* Zn4SeS3 (P-43m), Sr on Zn's site, an ordered alloy: DFT-r2SCAN net atomic charge of Sr from Bader analysis, defect charge state 0 1.50 e